First-principles data

hydrogenated amorphous silicon carbonitride (SiCN:H) with 21% H (modelled as Si46N32C26H28), one N2 molecule, at one cell's bottleneck, in a ring of 9 Si, 4 C and 5 N atoms, centred 1.38 Å from the nearest atom of the undisturbed glass, closest contact N to H 1.92 Å by PBE0-D3(BJ) on r2SCAN+rVV10 geometries (remark: not checked against measurements; the glass is a bond-switching model; for the intact gas, which may also react with the glass) → permeation barrier (highest point on the lowest-barrier path through the glass, relative to the free gas) 2.24 eV, E_TS − E_min for diffusion (TS: highest point of the easiest path through the glass, min: lowest-energy site) 2.09 eV
gas-phase dissociative electron attachment e⁻ + SnH3Me → SnH2Me⁻ + H by CCSD(T)//ωB97X-D3(BJ) (remark: not checked against measurements) → thermodynamic energy threshold E_thr at 0 K 1.50 eV
amorphous indium zinc oxide (1:1 In:Zn) with one O replaced by N, on the site of a host O formerly bound to In (2.08 Å), In (2.09 Å), In (2.26 Å) and In (2.33 Å) by DD-PBE0 (remark: a learned potential made the glass; not checked against measurements, and a related check on crystals missed; one site in one model; includes a lasting rearrangement of the glass) → energy of reaction of ½N2 with the oxygen vacancy of charge +2 to give a filled site of charge -1 (Fermi level at the bottom of the conduction band, negative if energetically favourable) 1.23 eV
decomposition CNH* → CN* + H* over Al-terminated γ-TiAl(110) by RPBE//rev-vdW-DF2 (remark: not checked against measurements) → reaction energy with each species adsorbed separately -0.19 eV
amorphous InGaZnO4 (cooled at 270 K/ps), O atom (bonded to 1 In, 1 Ga and 2 Zn at 1.98 to 2.15 Å), defect-free, quenched sample 6 by LAK on r2SCAN geometries (remark: such values missed their lab check; a learned potential made the glass) → ¹⁷O quadrupole coupling C_Q (eQV_zz/h) -2.71 MHz
gas-phase protolysis Pt(CH3)2(cod) + CH3OH → Pt(CH3O)(CH3)(cod) + CH4, cod: 1,5-cyclooctadiene by ωB97X-D3(BJ) → r(Pt–O) for the bond formed in the first product 1.97 Å, MBO of the newly formed Pt–O bond in product 1 0.70, Hirshfeld charge of Pt in the first product 0.44 e, new H–C bond length in the second product 1.10 Å, Mayer bond order of the new H-C bond in the second product 1.00
one Ru atom on suspended single-layer 1H-WS2 with two adjacent S2 double vacancies, each an empty column, at its final position after adsorption by r2SCAN+rVV10 → net Bader charge of Ru 0.05 e, Hirshfeld spin population of Ru, N↑ − N↓ 1.76 Bohr magnetons, total magnetic moment 2 Bohr magnetons, minimum Ru–W distance 2.50 Å, minimum Ru–S distance 2.66 Å
otherwise Cl-saturated Si(001)(2×1), reaction H2S(g) → SH* + H* (dissociative adsorption) at the two atoms of one dimer (bare Si and bare Si), 2.36 nm² simulation cell by r2SCAN+rVV10 → S-Si bond length of the newly formed bond in the product 2.14 Å, H-Si bond length of the newly formed bond in the product 1.49 Å
single gas-phase pair of neutral Sc and Mo atoms, lowest electronic state found, unrestricted calculation by scalar-relativistic r2SCAN → number of unpaired electrons (n_α − n_β) at r = 1.2 Å 1, number of unpaired electrons (n_α − n_β) at r = 1.3 Å 1, number of unpaired electrons (n_α − n_β) at r = 1.4 Å 1, number of unpaired electrons (n_α − n_β) at r = 1.5 Å 1, number of unpaired electrons (n_α − n_β) at r = 1.6 Å 1, number of unpaired electrons (n_α − n_β) at r = 1.8 Å 3
amorphous In-Ga oxide (In:Ga = 1:5), In atom (neighbours O at 2.06, 2.11, 2.15, 2.17 and 2.29 Å; nearest metal Ga at 3.15 Å; 2.58 Å from the defect) at an O vacancy (charge +1; the missing O was bonded to 1 In and 2 Ga; nearest metals Ga at 1.5 Å, Ga at 2.5 Å, In at 2.6 Å, In at 3.4 Å and Ga at 3.6 Å) by LAK on r2SCAN geometries (remark: a learned potential made the glass; this form is never the stable one in HSE06) → spin-up minus spin-down s-electron count in the atomic PAW sphere 0.003 electrons, atomic p spin population (PAW sphere) 0.001 electrons, l = 2 spin population in the atom's PAW augmentation sphere 0.002 electrons
rutile TiO2 with 1 Dy for Ti and 1 F for O in 8 formula units, lowest arrangement found, stress-free, space group Cm by LDA (remark: not checked against measurements; its symmetry isn't settled; 4f levels left out) → calculated E_g 2.13 eV
methylated amorphous SiO2 as a model for SiOCH, with 2.8 Si–CH3 nm⁻² and 1.4 OH nm⁻², reaction SiMe3(NHSiMe3) → hmds* + H* (by N-H scission, opening one of the surface's Si-O bonds; SiMe3(NHSiMe3) = hexamethyldisilazane), A = 1.45 nm², P = 10 Pa by transition-state theory on optB88-vdW//r2SCAN+rVV10 (remark: r2SCAN+rVV10 missed its lab check on sticking probabilities; a higher saddle may lie on the way; one patch of a glass that a learned potential made; the product can fall back, so it assumes a further step that takes 1 s; the saddle may be that of another motion; the slab may have a lower form; with estimated vibrations) → base-10 logarithm of the per-site net rate in s⁻¹ at 150 °C, assuming no competing reactions -26.4, base-10 logarithm of the per-site net rate in s⁻¹ at 250 °C, assuming no competing reactions -24.4, base-10 logarithm of the per-site net rate in s⁻¹ at 350 °C, assuming no competing reactions -23.1, base-10 logarithm of the per-site net rate in s⁻¹ at 450 °C, assuming no competing reactions -22.1
Pca2₁ HfO2 with 6.25% Al on cation sites and compensating vacancies on 1.56% of O sites, dopants filling adjacent cation planes perpendicular to the b axis in turn, cell and ions relaxed to zero stress, Hf30Al2O63 cell, single-domain state, 1 along the long axis, 3 along P measured from the fluorite phase by r2SCAN+rVV10 (remark: not checked against measurements) → stiffness tensor element c11 333 GPa, stiffness tensor element c22 402 GPa, stiffness tensor element c33 402 GPa, stiffness tensor element c23 129 GPa, stiffness tensor element c13 94 GPa, stiffness tensor element c12 132 GPa
one Nb adatom on free-standing graphene with a V2(H)4 divacancy, i.e. one H bonded to each of the 4 rim atoms by r2SCAN+rVV10 (remark: this method missed its lab check; a lower state that displaces an atom of the sheet isn't counted) → binding energy at the global-minimum site with respect to the free atom, positive if bound 2.96 eV, energy at the most stable site relative to bulk Nb 3.80 eV, most favourable site energy, adatom on the perfect sheet taken as zero -1.72 eV
gas-phase dissociation BMe2(OAc) → BMe(OAc) + CH3 by ωB97M-V//ωB97X-D3(BJ) (remark: not checked against measurements) → 0 K bond dissociation energy 3.55 eV
HfO2(-111) (monoclinic, fluorinated, F coverage 18.3 nm⁻²), surface Hf atom (bonded to 4 F and 4 O; 2.2 Å below the adsorbate-free surface's top heavy atom) beside reacted AlMe3 (split into CH3Al (on F) and C2H6 (with no bond to the surface)), areal coverage of 0.76 per square nanometer by r2SCAN ΔSCF on r2SCAN+rVV10 geometries (remark: its lab check passed, but had no case like this; the surface is metastable, as it has a lower form; its calibration, in a metal, may not carry over; other products may be lower; less sure, as electrons probably drifted into a level that the hole pulls down; less sure for a transition metal in a compound) → binding energy E_b of the hafnium 4f7/2 level with respect to the vacuum level of the surface without adsorbates (calibrated to one measured line) 24.87 eV
amorphous Ga-Zn mixed oxide with a molar Ga-to-Zn ratio of 1:2, O atom (bonded to 1 Ga and 3 Zn at 1.88 to 2.07 Å), defect-free quenched configuration #2 by r²SCAN (remark: such values missed their lab check; a learned potential made the glass) → ¹⁷O quadrupole coupling C_Q (eQV_zz/h) 3.34 MHz, asymmetry parameter of the nuclear quadrupole interaction 0.23
bare Ru(0001) surface, TiI4 adsorbed, 1.01 nm² periodic slab model by rev-vdW-DF2//r2SCAN+rVV10 (remark: this method missed its lab check on desorption) → ΔE_ads for the molecularly adsorbed state (negative = stable) -4.97 eV
Ni5Al3 (space group Cmmm), interstitial Al, with the a axis shorter than b by GGA-PBEsol (remark: not checked against measurements; its lowest form is Al on Ni's site plus Ni interstitial) → effective defect formation energy in the stoichiometric compound at 300 °C 3.94 eV, pair binding energy (positive if bound) for Al on Ni's site and Ni interstitial 0.19 eV
free-standing Hf0.5Zr0.5O2 slab (parent phase: tetragonal P42/nmc, orientation: (112), cation layers: 6), pristine surface, alternating planes of hafnium and zirconium, indexed using lattice parameters 3.6, 3.6 and 5.2 Å by HSE06 on r2SCAN+rVV10 geometries (remark: not checked against measurements; the film left that phase as it relaxed, and what it became depends on the search) → surface excess energy per unit area relative to the parent crystal, averaged over both sides 1.427 J/m^2, ΔE vs. bulk monoclinic (P21/c) 669.1 meV per cation, absolute difference in E_vac between the top and bottom surfaces 0.01 eV
amorphous 3:1:2 indium-gallium-zinc oxide, O atom (bonded to 1 In and 2 Ga; 3.29 Å from the defect) at interstitial H (charge -1; as H on metal; nearest metals In at 1.8 Å, In at 2.1 Å, Zn at 2.6 Å, Ga at 3.1 Å and In at 3.2 Å) by r²SCAN (remark: such values missed their lab check; a learned potential made the glass; usually not the lowest form at this charge) → ¹⁷O quadrupole coupling C_Q (eQV_zz/h) 5.50 MHz, asymmetry parameter of the nuclear quadrupole interaction 0.31
electron-impact ion-pair formation from gas-phase NiOBr giving NiBr⁺ and O⁻ by r2SCAN-D4//ωB97X-D3(BJ) (remark: not checked against measurements; a ground state's spin is unsure) → thermodynamic energy threshold E_thr at 0 K 11.24 eV
reaction of H2O2 with GeH2(OH)(GeH3) in water to give H2O and GeH(OH)2(GeH3), 1 mol dm⁻³ in pure water, undissociated forms, no explicit solvent by ωB97M-V/C-PCM//B3LYP-D4 (remark: checked against only a few measurements) → reaction Gibbs energy Δ_rG at 25 °C -370.7 kJ/mol
free-standing (110) slab of nonpolar orthorhombic (Pbcn) ZrO2 with 4 cation layers, indexed with a = 5.0 Å, b = 5.6 Å, c = 5.2 Å, coverage of 3 H2O per 39 Å² on each surface by PBEsol on r2SCAN+rVV10 geometries (remark: not checked against measurements) → energy of the parent bulk crystal relative to the bulk monoclinic (P21/c) phase 159.5 meV per cation
Hacac adsorbed on Al/Co-terminated CoAl(110), Hacac: acetylacetone (enol) by optB88-vdW//rev-vdW-DF2 (remark: the same calculation in rev-vdW-DF2 missed its lab check) → ΔE_ads (negative for stable adsorption) -1.50 eV, E_form (ref. CH4(g), H2O(g), H2(g)) 3.72 eV
single gas-phase pair of neutral Rh and Ir atoms, lowest-energy electronic state found by scalar-relativistic r2SCAN → E(HOMO) at a distance of 1.5 Å -3.86 eV, E(HOMO) at a distance of 1.6 Å -4.29 eV, E(HOMO) at a distance of 1.8 Å -4.15 eV, E(HOMO) at a distance of 2 Å -4.67 eV, E(HOMO) at a distance of 2.2 Å -4.59 eV
amorphous Ga-Zn mixed oxide with a molar Ga-to-Zn ratio of 2:1, O atom (neighbours Ga at 1.79 Å (which has 4 O), Ga at 1.98 Å (5 O), Ga at 1.98 Å (5 O); 2.69 Å from the defect) at interstitial H (charge -1; as H on metal; nearest metals Ga at 1.7 Å, Ga at 1.8 Å, Ga at 3.2 Å, Ga at 3.3 Å and Ga at 3.6 Å) by LAK ΔSCF on r2SCAN geometries (remark: not checked against measurements; a learned potential made the glass; usually not the lowest form at this charge; includes a lasting rearrangement of the glass; without the cell's charged background, about 0.2 eV higher per unit of positive charge) → O 1s chemical shift in binding energy, referenced to the average of all O sites in the defect-free film 0.09 eV
Ti_Hf defect in a free-standing 1T-HfS2 monolayer by r2SCAN+rVV10 (remark: such values missed their lab check) → E(−1/−2) - E_VBM 2.15 eV, E_CBM - E(−1/−2) -0.52 eV, (-1/-2) transition level referenced to vacuum -4.56 eV
bare, unpassivated (110) RuAl, C atom (bonded to H, 2 C and Ni, and to Ru of the surface; one of 2 alike) of intact adsorbed NiCp2, areal coverage of 1.00 per square nanometer by PBEsol ΔSCF on r2SCAN+rVV10 geometries (remark: not checked against measurements; partly dissociated, with a bond stretched by over 18%) → C 1s CLS relative to C coordinated to 4 H in an isolated CH4 molecule, with the pre-adsorption surface work function added -1.66 eV
attack of HF(aq) that breaks the Si–N bond of Si(NH2)3-N(SiH3)2 (a cluster representing silicon nitride), 1 M etchant, 3 more waters treated explicitly, associative channel by r2SCAN-D4/SMD//B3LYP-D4 (remark: this method missed its lab check) → Gibbs free energy of the third intermediate (adduct) relative to the separated reactants at 25 °C -57.8 kJ/mol, relative Gibbs energy of TS4 (2 H transfers, 25 °C, separated reactants taken as zero) 4.4 kJ/mol, Gibbs free energy of the fourth intermediate (adduct) relative to the separated reactants at 25 °C 4.1 kJ/mol, ΔG of the product complex vs. separated reactants (25 °C) -79.9 kJ/mol
MgO(100) (clean surface), etch step PF3(g) → F (on 2 Mg) + PF2 (on 2 Mg and 1 O) (PF3 breaking its P-F bond), lateral cell size: 1.41 nm² by HSE06-D3(BJ)//r2SCAN+rVV10 (remark: not checked against measurements; the product is barely a minimum) → relative energy of the product (separated reactants = 0) -0.35 eV
PH2 adsorbed on Si-terminated Mo3Si(110) by r2SCAN+rVV10//rev-vdW-DF2 (remark: the same calculation in rev-vdW-DF2 missed its lab check) → formation energy relative to PH3(g) and H2(g) -1.08 eV